Within r2SCAN+rVV10, FrRbAg₂Po₂ (P-3m1) is found to have a distance to the convex hull of 7 meV per atom, a mass per unit volume of 6.87 g/cc, a heat of formation with spin-orbit effects included of -0.537 eV atom⁻¹ and an electronic density of states N(EF) with SO coupling of 0.001 per eV per atom.